Within hybrid DFT (HSE06), a N-for-O substitution in baddeleyite-type HfO2 (charge +2, spin 1/2, on the O site with 3 Hf at a mean 2.08 Å, about C1 symmetry, nucleus: Hf with 6 O at 2.05 to 2.23 Å and 1 N at 2.24 Å, 2.24 Å from the atom with the most spin) (remark: the isotropic part lacks core polarization) is found to have an isotropic ¹⁷⁷Hf hyperfine coupling a of -15.8 MHz and an axial ¹⁷⁷Hf hyperfine coupling b (A∥ = a + 2b) of -0.85 MHz.